First-principles data

formula	space group	method	result
In(NO₃)₃·5H₂O	No. 15	r2SCAN+rVV10	d_NN(H–O) 0.97 angstrom; d_NN(N–O) 1.22 angstrom; d_NN(In–O) 2.15 angstrom
Ba1 La1 Li1 Se3	No. 63	r2SCAN+rVV10	average Bader charge of Li 0.87 e; average Bader charge of Ba 1.48 e; average Bader charge of La 1.83 e; average Bader charge of Se -1.39 e
Ir2 S3	No. 167	r2SCAN meta-GGA	r2SCAN E_g w/o SOC 1.35 eV
CsLuFeS3	Cmcm	r2SCAN+rVV10	iron 3d band centre (filled states only, valence band top at zero) -3.62 eV; 3p orbital population per S atom (occupied states) 4.9; sulfur 3p band centre (filled states only, valence band top at zero) -3.49 eV
EuCl4	C2/m	r2SCAN+rVV10	theoretical energy gap E_g in the insulating spin channel 3.64 eV
manaksite (KNaMnSi₄O₁₀)	-	r2SCAN+U	effective mass of electrons at an angle of 10° to the crystallographic a axis 0.51 m₀; electron effective mass m_e* at 19° to [111̄] 0.53 m₀; electron effective mass m_e* at 19° to [111] 0.56 m₀
CoNbO4	C2/m	r2SCAN+U	average Bader charge of Co 1.59 e; average Bader charge of Nb 2.83 e; average Bader charge of O -1.10 e
Fe1 Ni2 Ti3	No. 123	r2SCAN meta-GGA	plasma energy ħω_p 4.61 eV; Fermi-surface rms average of v_F 3.64 ×10⁵ m/s; ρ_0 × λ 8.94 ×10⁻¹⁶ Ω m²; ω_p,min 3.71 eV; maximum plasma energy ħω_p 5.00 eV; ρ × λ (best axis) 7.65 ×10⁻¹⁶ Ω m²
MnNi6Cu5	P2/m	r2SCAN meta-GGA	average Bader charge of Mn 0.68 e; average Bader charge of Ni -0.11 e; average Bader charge of Cu 0.00 e
Ba2 In1 Ir1 O6	No. 225	r2SCAN meta-GGA	Curie temperature (Tc) 181 K; magnetic ordering temperature in the mean-field approximation 240 K; Weiss temperature θ_W 240 K; magnon band width 95 meV
pyrite-type SiP2	Pa-3	r2SCAN meta-GGA	3p orbital population per Si atom (occupied states) 2.5; E_F-referenced center of mass of the occupied Si 3p partial DOS -6.10 eV; 3p orbital population per P atom (occupied states) 3.6; E_F-referenced center of mass of the occupied P 3p partial DOS -4.34 eV
As1 F1 Ra1 Zn1	No. 129	r2SCAN meta-GGA	DOS effective mass m_d* of the conduction band 0.45 m₀; effective density of states in the conduction band at 300 K 7.5e+18 cm^-3; energy offset of the second conduction band from the first 1.32 eV; hole effective mass 0.48 m₀; hole density-of-states effective mass 2.9 m₀; effective valence band density of states (300 K) 1.2e+20 cm^-3